r2SCAN+D3(BJ) gives a neutral P vacancy (next to 4 Ga) in Ga3AlP4 (I212121) (32-atom cell) (remark: doubtful) a net spin magnetization integrated over the cell of 0.938 μB.
DD-PBE0 gives a Zr-on-Hf substitution (ZrHf) in HfTiSnS₆ (R3) (site fraction 1/4) a theoretical largest energy gap near the Fermi level of 0.949 eV and a theoretical gap between the highest occupied and lowest unoccupied levels of 0.949 eV.
GGA-PBEsol gives monoclinic VCr<sub>6</sub> (C2/m) a lattice constant a of 6.942 Å, a unit-cell edge length b of 4.001 Å, a length of lattice vector c of 6.171 Å, a mass per unit volume of 7.585 g/cm^3, an average nearest-neighbor distance of 2.429 Å and an average bond length from Cr to its 8 closest atoms of 2.451 Å.
r²SCAN predicts that Cd<sub>Ag</sub> (site 2 of 2) in tetragonal Mg<sub>4</sub>Ag<sub>3</sub>Ga (P4/mmm) (1/12 substitution) has a ⟨d<sub>NN</sub>⟩ (dopant site, 8-fold coordination) of 2.932 Å and a volumetric strain based on volume per atom of 0.912 %.
DFT-LDA predicts that neutral V<sub>K</sub> in tetragonal KMg<sub>4</sub>Sb<sub>3</sub> (P4/mmm) (32-atom supercell, referenced to the pure elements) (remark: doubtful: it includes the strain energy of another functional's geometry) has an E<sub>f</sub> of 2.56 eV.
HISS gives monoclinic Ba<sub>2</sub>LuInSe<sub>5</sub> (P2<sub>1</sub>) a theoretical largest energy gap near the Fermi level of 2.561 eV and a theoretical gap between the highest occupied and lowest unoccupied levels of 2.561 eV.
DD-r2SCANH predicts that S<sub>Se</sub> in orthorhombic CsHg<sub>2</sub>InSe<sub>4</sub> (I222) (1/16 substitution) has a theoretical largest energy gap near the Fermi level of 3.143 eV and a theoretical gap between the highest occupied and lowest unoccupied levels of 3.143 eV.
GGA-PBEsol gives orthorhombic Hf<sub>2</sub>Zr<sub>2</sub>NbN<sub>5</sub>(010) (Imm2) (6.8 Å thick film) (remark: doubtful) a density of states within about 0.2 eV of the Fermi energy of 0.376 states/eV per atom.
r2SCAN+D4 predicts that cubic SiN<sub>2</sub> (Pa-3) has a theoretical largest energy gap near the Fermi level of 5.767 eV and a theoretical gap between the highest occupied and lowest unoccupied levels of 5.767 eV.
r2SCAN+SOC predicts that trigonal Mo<sub>2</sub>C(10-10) (P-31m) (4.5 Å thick film) has a density of states within about 0.2 eV of the Fermi energy of 0.926 states/eV per atom.
TPSS predicts that Ga substituting for Si (site 1 of 8) in GeSi8C (R3m) (1 in 32) (remark: doubtful: it includes the strain energy of another functional's geometry) has a ΔE<sub>sub</sub> of 0.67 eV.
r2SCAN+D3(BJ) predicts that monoclinic ZrSn<sub>3</sub>TeS<sub>7</sub> (Pm) has a density of states within about 0.4 eV of the Fermi energy of 0.115 states/eV per atom.
DFT-LDA predicts that monoclinic ordered Ga<sub>0.75</sub>Al<sub>0.25</sub>P<sub>0.75</sub>As<sub>0.25</sub> (Pm) has a formation enthalpy of -0.41 eV atom⁻¹.
GGA-PBEsol predicts that neutral V<sub>Lu</sub> in cubic CaLu<sub>2</sub>O<sub>4</sub> (Fd-3m) (28-atom supercell) has a net spin magnetization integrated over the cell of 3 μB and a largest local spin magnetic moment μ<sub>spin</sub> of 0.374 μB.
DD-RSH-CAM gives monoclinic Sr<sub>2</sub>GeO<sub>4</sub> (P2<sub>1</sub>/m) a theoretical largest energy gap near the Fermi level of 7.210 eV and a theoretical gap between the highest occupied and lowest unoccupied levels of 7.210 eV.
r2SCAN+SOC gives tetragonal Ti<sub>2</sub>Ge(001) (P4/nmm) (14.2 Å thick film) a theoretical electronic band gap of 0.00 eV.
MGGAC predicts that the (11-20) surface of Fe (P6/mmm) (9.5 Å film) has a net spin moment of 2.73 Bohr magnetons per atom.
HSEsol gives As substituting for Cu in LaCuO3 (R-3c) (1 in 8) (remark: doubtful: the cells may differ in a second way, such as a distortion that only some of them made, so their differences needn't come from the stated change) a density of states within about 0.4 eV of the Fermi energy of 0.062 states/eV per atom.
r²SCAN predicts that Br substituting for Te in InBiTe (Pnma) (1 in 8) has a lattice constant a of 18.09 Å, a unit-cell edge length b of 4.440 Å, a length of lattice vector c of 5.221 Å, a ⟨d<sub>NN</sub>⟩ (dopant site, 3-fold coordination) of 2.977 Å and a volumetric strain based on volume per atom of -3.756 %.
r²SCAN gives S<sub>C</sub> in Mo<sub>2</sub>GaC MAX phase (P6<sub>3</sub>/mmc) (1/8 substitution) a lattice constant a of 3.072 Å, a length of lattice vector c of 13.27 Å, a ⟨d<sub>NN</sub>⟩ (dopant site, 6-fold coordination) of 2.411 Å and a volumetric strain based on volume per atom of 2.387 %.
r²SCAN predicts that LaAuGa5 (P4/mmm) has a lattice constant a of 4.519 Å and a length of lattice vector c of 7.038 Å.
rev-vdW-DF2 predicts that the (110) surface of Hf4C3N (P4/mmm) (4.6 Å film) has a theoretical electronic band gap of 0.00 eV.
r²SCAN predicts that Zn3TeSe2 (I212121) has a mass per unit volume of 5.976 g/cm^3, an average nearest-neighbor distance of 2.532 Å, a lattice constant a of 4.113 Å, a unit-cell edge length b of 7.003 Å, a length of lattice vector c of 18.59 Å and an average bond length from Te to its 4 closest atoms of 2.651 Å.
HSE gives the (010) surface of BaPtBi3 (Pmn21) (19.6 Å film) a theoretical electronic band gap of 0.00 eV.